DFT-r2SCAN predicts that TaSn (I4<sub>1</sub>/amd) has a ρ of 12.69 g/cm3, an E<sub>compound</sub> − E<sub>competing</sub> phases of 324 meV/atom, a cohesive energy E<sub>c</sub> of 5.34 eV/atom and a Fermi-level density of states of 0.68 per eV per atom. DFT-r2SCAN predicts that Zr<sub>2</sub>AgSi (P4/n) has a ρ of 6.82 g/cm3, an E<sub>compound</sub> − E<sub>competing</sub> phases of 111 meV/atom, a cohesive energy E<sub>c</sub> of 5.24 eV/atom and a Fermi-level density of states of 0.62 per eV per atom. r²SCAN+U predicts that CoBO<sub>3</sub> (R-3c) has a ρ of 4.99 g/cm3. r²SCAN+U predicts that CuMoO2 (R-3m) has a ρ of 6.08 g/cm3 and an E<sub>compound</sub> − E<sub>competing</sub> phases of 99 meV/atom. r²SCAN+rVV10 gives TaSe<sub>5</sub> (P2<sub>1</sub>) (spin-unpolarized) a ρ of 5.98 g/cm3, a cohesive energy E<sub>c</sub> of 4.07 eV/atom and a Fermi-level density of states of 0.352 per eV per atom. r²SCAN+rVV10 gives Pt2Ga2Te5 (C2/m) a ρ of 7.95 g/cm3, an E<sub>compound</sub> − E<sub>competing</sub> phases of 98 meV/atom, a cohesive energy E<sub>c</sub> of 3.78 eV/atom and a Fermi-level density of states of 0.13 per eV per atom. DFT-r2SCAN predicts that CaMgCo<sub>2</sub>Cu<sub>2</sub> (Imm2) has a ρ of 5.67 g/cm3, an E<sub>compound</sub> − E<sub>competing</sub> phases of 131 meV/atom, a cohesive energy E<sub>c</sub> of 3.46 eV/atom and a Fermi-level density of states of 0.54 per eV per atom. DFT-r2SCAN predicts that Sc<sub>2</sub>Pd<sub>3</sub>PtGa<sub>2</sub> (P3m1) has a ρ of 9.08 g/cm3, an E<sub>compound</sub> − E<sub>competing</sub> phases of 26 meV/atom, a cohesive energy E<sub>c</sub> of 4.90 eV/atom and a Fermi-level density of states of 0.62 per eV per atom.